Calculated properties

* AuCoF₆ (P1̄), isolated sheet, thickness of 3 layers: rVV10 electron affinity 7.76 eV
* Hf2TiSe6 (P-31m), sheet, 1 layer: r²SCAN+D3(BJ) electron affinity 5.24 eV